Computed values

A 2D sheet of ordered In$_{0.75}$Ga$_{0.25}$Se [Pm, #6] (1-layer) was studied in optB88-vdW (remark: doubtful), where its ionization energy equals 6.13 eV.